Computed values

HSE06@PBE predicts that a free-standing 2D crystal of MoSeTe in #156 (2-layer-thick film) has an electron affinity (EA) of 3.2 eV.

DFT (PBE) gives a (100)-oriented surface of HfSi2 in #70 (5.1 Å thick film) a surface energy of 1.8 J/m².

DFT (PBE) predicts that a neutral Si vacancy defect (Vac_Si) (site 2 of 2) in GeSi5N8 in #82 (28-atom host supercell) has a mean outward relaxation of the nearest neighbours around the defect of 0.124 Å and a maximum host-atom displacement of 0.200 Å.

PBE0@PBE predicts that a (11-20)-oriented surface of GeSi3 in #160 (H-capped slab of thickness 3.9 Å) has a theoretical electronic band gap of 3.5 eV.

AM05 gives a (10-10)-oriented surface of NbReSi in #189 (17.9 Å thick film) (remark: doubtful: it includes the strain energy of another functional's geometry) a surface energy of 3.0 J/m².

PBE+D3(BJ) predicts that a free-standing 2D crystal of WMoSe4 in #59 (2-layer-thick film) has a VBM depth below vacuum of 5.0 eV.

DFT (PBEsol) gives pyrite-type NiS2 a density of states within about 0.4 eV of the Fermi energy of 0.718 states/eV per atom.

TPSS gives a (11-20)-oriented surface of Zn2SSe in #160 (7.8 Å thick film) an electron affinity (EA) of 3.5 eV.

DFT (PBE) predicts that In on the Zn site (In_Zn) in MgZnSiO4 in #24 (1 out of 4) has a theoretical maximum bandgap in the neighbourhood of the Fermi energy of 2.578 eV and a theoretical electronic gap between occupied and empty levels of 0.000 eV.

LAK gives TiSnPt2S2Se6 in Cm (remark: doubtful: it includes the strain energy of another functional's geometry) a mixing energy relative to SnPtSSe3 and TiPtSSe3 in the C2/m structure of 9.346 meV atom⁻¹.

WC predicts that a (001)-oriented surface of YNbO4 in #13 (5.3 Å thick film) has an electron affinity (EA) of 3.2 eV.

DFT (PBEsol) gives Au on the Ni site (Au_Ni) (site 7 of 8) in Ni8GeSi3 in #6 (dopant: Au, 6.25%) a density of states within about 0.4 eV of the Fermi energy of 0.444 states/eV per atom.

DFT (LDA) predicts that Bi on the Sn site (Bi_Sn) (site 4 of 4) in ZrSn4S8Se2 in #156 (dopant: Bi, 25%) has a theoretical electronic gap between occupied and empty levels of 0.000 eV.

DFT (PBE) gives Pd4Ni2Si3 in Amm2 a theoretical electronic band gap of 0.0 eV.

Measurements on Pr (hexagonal, P63/mmc) find a work function of 2.7 eV (photoelectric). DFT (PBEsol) predicts that a (0001)-oriented surface of Pr in #194 (8.3 Å thick film) has a workfunction of 3.4 eV.

rev-vdW-DF2 gives Zr2SnPtS8 in #12 a reciprocal of the direction-averaged inverse hole effective mass of 0.551 m_0.

DFT (PBEsol) gives a (100)-oriented surface of Li2CaGeO4 in #121 (7.7 Å thick film) a surface energy of 1.1 J/m².

DFT (LDA) gives a neutral Ge vacancy defect (Vac_Ge) (next to 3 Pb and 1 Si) in PbSiGe2 in #160 (28-atom host supercell) a density of states within about 0.4 eV of the Fermi energy of 0.254 states/eV per atom.

DFT (r2SCAN) gives B2NP in #160 a theoretical electronic band gap of 0.6 eV.

DFT (PBEsol) predicts that a substitutional Sn atom (Sn_Mo) in bcc Mo (1 out of 32) has a density of states within about 0.4 eV of the Fermi energy of 0.609 states/eV per atom.

DFT (PBE) predicts that a (110)-oriented surface of RhPt in #123 (9.6 Å thick film) (remark: doubtful: it includes the strain energy of another functional's geometry) has a surface energy of 2.2 J/m².

DFT (PBEsol) gives a neutral Ti vacancy defect (Vac_Ti) (site 2 of 2) in HfZrTi2O8 in #82 (24-atom host supercell) a net spin magnetisation per cell of 4 μ_B and a max. atomic spin moment ms of 0.659 μ_B.

DFT (LDA) gives a (100)-oriented surface of Cd3STe2 in #119 (6.8 Å thick film) a theoretical electronic band gap of 1.1 eV.

PET-OMat-S (machine-learned potential) gives Se on the Cl site (Se_Cl) in CsKHCl in #99 (1 out of 8) a substitution energy of 2.4 eV.